- FeIn2S4 (I-42m): r2SCAN+rVV10 rms displacement along one axis at 298 K (Fe) 0.119 Å, rms displacement along one axis at 298 K (In) 0.112 Å, rms displacement along one axis at 298 K (S) 0.116 Å